DFT results

Task: estimate the r2SCAN result for ordered Cs₀.₅Rb₀.₅Na₂BO₃ (space group Pmm2, orthorhombic).
Answer: electron band mass 0.45 m_e

Task: estimate the revPBE result for the (0 0 1) rock-salt HfN surface (space group Fm3̄m, cubic) (thickness t = 4.5 Å).
Answer: density of electronic states g(E) within roughly 0.2 eV on either side of the Fermi level 0.473 states/eV per atom

Task: estimate the HSE06 result for the (0 1 0) SnSi₃CGe₃ surface (space group Cm, monoclinic) (thickness t = 11.4 Å).
Answer: calculated E_gap 0.00 eV

Task: estimate the LDA result for rock-salt InSe (space group Fm-3m) (remark: doubtful: it includes the strain energy of another functional's geometry).
Answer: formation energy -0.42 eV atom⁻¹
As measured, InSe (phase not stated) has a formation enthalpy of -28 kcal/mol (298 K).

Q: What does TPSS give for the point defect S_Te (site 3 of 3) in a sheet of ordered Sb₂Se₁.₅Te₁.₅ (1/6 substitution) (remark: doubtful)?
A: The conduction band minimum below the vacuum level is 4.68 eV.

Task: estimate the PBE result for the (0 1 0) Nb₂WCN₂ surface (space group Amm2, orthorhombic) (thickness t = 8.9 Å).
Answer: workfunction 3.84 eV

Task: estimate the LDA result for the (101̄0) Sn₃STe₂ surface (space group P3̄m1, trigonal) (thickness t = 15.0 Å) (remark: doubtful: the gap is so narrow that the bands may be crossed or inverted).
Answer: calculated lowest direct bandgap 0.091 eV

Task: estimate the r2SCAN result for Zr₃Ti₁₀Mo₂N₁₅ (space group P1, triclinic) (near configuration).
Answer: closest separation of the Mo atom pair 2.771 Å

Q: What does PBE give for BaAl₄ (space group Immm, orthorhombic) (ε_biaxial = -3%, strain plane (100))?
A: The a-axis length is 4.443 Å, the cell length b is 4.671 Å and the lattice parameter c is 10.99 Å.

Q: What does HSE06 give for a (110) film of Cs2PtBr6 (about 8 Å thick, with F for the outermost Br)?
A: The conduction band minimum below the vacuum level is 3.90 eV.

Task: estimate the PET-MAD-S 1.6+D3(BJ) (machine-learned potential) result for a two-dimensional crystal of Sb₂SSeTe (space group R3m, rhombohedral) (1L nanosheet).
Answer: formation energy -0.18 eV atom⁻¹

Task: estimate the PBE result for the (1 0 0) ordered Hf₀.₅Zr₀.₅O₂ surface (space group Pmmn, orthorhombic) (thickness t = 3.6 Å) (remark: doubtful: it includes the strain energy of another functional's geometry).
Answer: specific surface energy 0.80 J/m^2

Task: estimate the HSE06@PBE result for the (1 1 0) zinc-blende MgSe surface (thickness t = 10.5 Å).
Answer: ionisation energy 6.85 eV

Q: What does PBE give for the (110) surface of IrRh (space group Pmmm) (8.9 Å film)?
A: The average nearest-neighbor distance is 2.690 Å, the distance between the top and bottom atomic planes of the slab is 6.596 Å and the minimum distance between any two atoms is 2.685 Å.

Task: estimate the PBEsol result for MgNi4O5 (space group R-3m).
Answer: a-axis length 2.945 Å and lattice parameter c 35.36 Å

Task: estimate the MACE-MPA-0 (machine-learned potential) result for the (0 0 1) C11b NbSi₂ surface (space group I4/mmm, tetragonal) (thickness t = 8.2 Å).
Answer: specific surface energy 1.86 J/m^2

Q: What does vdW-DF-cx give for TaIrO₄ (space group Pmn2₁, orthorhombic)?
A: The density of electronic states g(E) within roughly 0.4 eV on either side of the Fermi level is 0.337 states/eV per atom.

Task: estimate the r2SCAN result for the point defect V_In⁰ in AlInO₃ (space group R32, rhombohedral) (40-atom cell, chemical potentials of the pure elements) (remark: doubtful: it includes the strain energy of another functional's geometry).
Answer: energy of formation 7.82 eV

Task: estimate the PBE result for the point defect V_Y⁰ in YAgF₄ (space group R3̄m, rhombohedral) (supercell size: 24 atoms).
Answer: average outward displacement of the defect's nearest neighbors 0.493 Å and maximum displacement of a host atom from its unrelaxed position 0.992 Å

Task: estimate the r2SCAN+D3(BJ) result for a sheet of InGa3Se4 (space group Cm) (2 layers) (remark: doubtful).
Answer: ionisation energy 5.87 eV

Q: What does PBEsol give for the (101̄0) ordered CdS₀.₅Se₀.₅ surface (space group P6₃mc, hexagonal) (thickness t = 7.3 Å)?
A: The ionisation energy is 5.69 eV.

Q: What does PBEsol give for the point defect Li_La in fcc La (1/27 substitution) (remark: doubtful)?
A: The substitution energy E_sub is 0.36 eV.

Task: estimate the r2SCAN+D3(BJ) result for the point defect S_Br in ordered AlSeCl₀.₅Br₀.₅ (space group Pmm2, orthorhombic) (1 in every 4, with -1.2% equibiaxial strain parallel to (001) in the ordered crystal's frame) (remark: doubtful: it includes the strain energy of another functional's geometry).
Answer: substitution energy E_sub 1.46 eV

Task: estimate the rev-vdW-DF2 result for the point defect V_I⁰ (site 1 of 2) in Ge₃Br₂I₄ (space group P3̄m1, trigonal) (36-atom cell, chemical potentials of the pure elements).
Answer: energy of formation 2.60 eV

Task: estimate the PBE result for the point defect O_N in cubic Hf₃N₄ (1/16 substitution).
Answer: substitution energy E_sub -1.83 eV

Task: estimate the PET-OMat-S (machine-learned potential) result for Ga₃Al₂NP₄ (space group R3m, rhombohedral).
Answer: bulk modulus B0 83 GPa

Q: What does SevenNet-0 (machine-learned potential) give for Ti₃W₃Al₂C₄ (space group P3̄m1, trigonal)?
A: The formation energy is -0.53 eV atom⁻¹.

Task: estimate the r2SCAN result for the point defect P_O in calcite-type AlBO₃ (4.17% P doping).
Answer: net spin magnetization integrated over the cell 1 μ_B and maximum atom-resolved spin moment 0.389 μ_B

Q: What does PBEsol give for the (0 1 0) MgGeAs₂ surface (space group Pna2₁, orthorhombic) (thickness t = 4.2 Å)?
A: The average nearest-neighbor distance is 2.398 Å, the distance between the top and bottom atomic planes of the slab is 3.086 Å and the minimum distance between any two atoms is 2.318 Å.

Q: What does rSCAN give for the (1 1 0) Cd₂V₂O₇ surface (space group C2/m, monoclinic) (thickness t = 5.4 Å)?
A: The conduction band minimum below the vacuum level is 4.73 eV.

Q: What does PBEsol give for SnGeSi10 (space group Cm) (remark: doubtful: it includes the strain energy of another functional's geometry)?
A: The formation energy is 0.05 eV atom⁻¹.

Task: estimate the r2SCAN result for the point defect Sb_Se in ordered PbS₀.₇₅Se₀.₂₅ (space group Pmmm, orthorhombic) (1/4 substitution).
Answer: a-axis length 4.272 Å, cell length b 6.029 Å, lattice parameter c 8.543 Å, ⟨d⟩ from the doped site to its 6 NNs 3.083 Å and change in cell volume per atom 0.435 %